Calculated properties

With rev-vdW-DF2, we obtain for Nb(CH3)3Cl2* on NbSi2(10-12) (Si-terminated) with 7.8 Cl per nm² pre-adsorbed (1.53 nm² surface supercell) (remark: the surface itself rearranges; an adsorbed state may be short-lived; the layer has a lower arrangement that the search missed) a r_max(Nb–C), adsorbate-internal bonds of 2.16 Å and an adsorbate Nb–Cl bond length of 2.33 Å.